| compound | system | method | remark | O 1s core-level binding energy shift relative to the O average in the defect-free film [eV] |
|---|---|---|---|---|
| a-InGaZnO4 model prepared by cooling at 270 K/ps | O atom (of a hydroxyl; neighbours Zn at 1.95 Å (which has 4 O), Zn at 2.11 Å (5 O), In at 2.35 Å (5 O); H at 0.972 Å; 0.97 Å from the defect) at interstitial H (charge -1; as a hydroxyl; nearest metals Zn at 2.4 Å, Zn at 2.5 Å, In at 2.7 Å, In at 2.8 Å and Ga at 3.2 Å) | HSE06 ΔSCF on r²SCAN geometries | a learned potential made the glass; metals trap two of the electrons, and in HSE06 such forms are almost never as stable as charge +1; without the cell's charged background, about 0.2 eV higher per unit of positive charge | 1.40 |